DFT results

Ru substituting for Si at the Σ11 (113)[1-10] symmetric tilt grain boundary in fluorite NiSi2, one solute atom per 0.72 nm² by DFT-PBEsol (remark: not checked against measurements) -> solute binding energy at the most stable site relative to a substitutional site in bulk NiSi$_2$, negative if bound -0.72 eV